Calculated properties

PBE gives InGaN2 [C2/m] a GH of 57.09 GPa, an isotropic Young's modulus in the Voigt–Reuss–Hill (VRH) scheme of 154.7 GPa, a νH of 0.354, a polycrystalline longitudinal sound velocity of 5.712 km s⁻¹, a polycrystalline transverse sound velocity of 2.712 km s⁻¹ and a Debye temperature from elastic wave velocities of 404.0 K.
PET-OMat-S (machine-learned potential) gives a neutral vacancy on the Pt sublattice (V_Pt) (site 1 of 3) in Pt3PdSi4 [Pm] (32-atom cell, μi = μi(pure element)) a defect formation enthalpy ΔHf of 1.83 eV.
MACE-MPA-0 (machine-learned potential) predicts that neutral interstitial Ge (Ge_i) in beta-germanium nitride (Ge-rich limit, 28-atom supercell) has a defect formation enthalpy ΔHf of 3.30 eV.
PBE predicts that a Cl-for-O substitution (Cl_O) (site 1 of 8) in ordered Mg0.5Zn0.5O [P3m1] (substituted fraction x = 1/24) has a unit-cell parameter a of 3.332 Å, a cell length c of 21.18 Å, a mean dopant-site bond length (CN = 4) of 2.457 Å and a volumetric strain based on volume per atom of 3.623 %.
LDA gives a thin (110)-oriented layer of CdO (cadmium oxide) (≈14 Å thick, Cd → Ni substitution at the outermost Cd sites) a calculated bandgap of 0.00 eV.
vdW-DF-cx predicts that TiMoTe4 [P-6m2] (under +1.5% of biaxial strain in the (0001) plane) has a density of states N(E) averaged over approximately EF ± 0.4 eV of 0.392 states/eV per atom.
r2SCAN gives Na2LiCu3Cl6 [P31m] (remark: doubtful: it includes the strain energy of another functional's geometry) an excess enthalpy over a mechanical mixture of P3m1 LiCuCl2 and P3m1 NaCuCl2 of -3.675 meV/atom.
PBE predicts that Si substituting for As in Cu3AsSe4 [I-42m] (1 in 4) has a unit-cell parameter a of 5.609 Å, a cell length c of 11.16 Å, a mean dopant-site bond length (CN = 4) of 2.347 Å and a volumetric strain based on volume per atom of -1.368 %.